a collision-limit estimate on r2SCAN-D4//PBE0-D3(BJ) with Lindemann falloff predicts that the gas-phase reaction Rh(hfac)(CO)2 → Rh(CO)2 + hfac (hfac: hexafluoroacetylacetonate) (remark: not checked against measurements) has an upper-limit log10 k (k in s⁻¹) at 300 °C with 100 Pa of N2 as bath gas of -17.8.
DFT-r2SCAN gives the N-for-O substitution in amorphous In-Ga oxide with 2 In to every 1 Ga (charge +1, as N bonded to an O, with O bonded to Ga at 1.91 Å, In at 2.30 Å, In at 2.49 Å, and N bonded to In at 2.15 Å, In at 2.19 Å, In at 2.24 Å) (remark: a learned potential made the glass) an interatomic distance of the O–N bond of 1.500 Å, an ω_max of the defect (harmonic, host fixed) of 783 cm-1, a q_Bader of that O of -0.91 e and a q_Bader of that N of -0.84 e.
rev-vdW-DF2//r2SCAN+rVV10 gives a neutral C atom on Si's site in Si(110) surface with H termination (1.25 nm² supercell) (remark: r2SCAN+rVV10 missed its lab check) a segregation energy from the sixth atomic layer to the top atomic layer, negative if favourable of -1.15 eV, an energy change on moving the atom from the sixth layer to the second layer of -0.41 eV, a ΔE_seg(L6→L3), negative for favourable segregation of -0.10 eV and an energy change on moving the atom from the sixth to the fourth layer of -0.04 eV.
r2SCAN+rVV10 predicts that a freestanding (011)-oriented HfO2 thin film 8 cation layers thick, cut from the ferroelectric orthorhombic Pca2_1 phase (ε_biaxial = -3%, 1 OH⁻(ads) on P+ and 1 H⁺(ads) on P− per cell of area 35 Å², polar axis ∥ [001]) (remark: not checked against measurements; it may have no barrier to the lower form; only metastable) has a bond length averaged over cation layer 7 counting inward from the face toward which the polarization points of 2.116 Å and a bond length averaged over cation layer 8 counting inward from the face toward which the polarization points of 2.068 Å.
r2SCAN+rVV10 gives wurtzite Al0.67Sc0.33N with 4.17% Ti on the cation sublattice and 4.17% C on the anion sublattice (zero external stress, random alloy modelled by one Al30Sc16Ti2C2N46 SQS) a crystallographic density of 3.420 g cm⁻³, an effective frequency of polar phonons polarised perpendicular to c of 611 cm-1 and an effective polar phonon frequency parallel to c of 478 cm-1.
r2SCAN+rVV10 gives a C atom (in C2H6N; bonded to 3 H and N; one of 2 alike) of the adsorbed product of the step Ta(NMe2)5 → Ta(NMe2)4* + NMe2* on pristine molybdenum (110) substrate (surface coverage 0.89 nm⁻²) (remark: the product may have lower forms) a smallest bond length d(C–H) of 1.09 Å, a longest C-H bond distance of 1.10 Å, a length of the C–N bond of 1.46 Å and a vertical offset Δz from the highest non-H atom of the pre-adsorption surface of 2.8 Å.
r2SCAN ΔSCF on r2SCAN+rVV10 geometries gives a Zr atom (bonded to 4 N) of gaseous tetrakis(diethylamido)zirconium (Zr(NEt2)4) (in the isolated-molecule limit) (remark: its lab check passed, but lacked some of these elements; less sure for a transition metal in a compound) a Zr 3d5/2 CLS relative to Zr coordinated to 4 Cl in an isolated ZrCl4 molecule of -4.26 eV, an initial-state contribution to the Zr 3d5/2 core-level shift relative to Zr bonded to 4 Cl in gas-phase ZrCl4 of -3.68 eV and a final-state contribution to the Zr 3d5/2 core-level shift relative to Zr bonded to 4 Cl in gas-phase ZrCl4 of -0.58 eV.
scalar-relativistic r2SCAN gives an isolated neutral Ti–Cs atom pair (lowest electronic state found, positive when Cs carries the partial positive charge) a dipole moment function μ(R) at R = 0.7 Å of -3.51 D, a dipole moment function μ(R) at R = 0.8 Å of -1.27 D, a dipole moment function μ(R) at R = 0.9 Å of 0.55 D, a dipole moment function μ(R) at R = 1 Å of 1.54 D, a dipole moment function μ(R) at R = 1.1 Å of 1.33 D and a dipole moment function μ(R) at R = 1.2 Å of 0.47 D.